Computed values

crystal & symmetry & system & theory & remark & result \\
\hline
ReMoS$_2$Te$_2$ & Imm2 & (110) slab, 15.0-Å-thick slab & r2SCAN & - & average DOS within approximately ±0.2 eV of the Fermi level 0.310 states/eV per atom \\
Ni2HfGe2 & P4/nmm & (100) surface, 3.8 Å film & HSE06 & doubtful: it includes the strain energy of another functional's geometry & surface energy σ 1.49 J/m^2 \\